Computed values

Q: What does r2SCAN give for Ga2CuNiCo in P3m1?
A: The density of states within about 0.2 eV of the Fermi level is 0.595 states/eV per atom.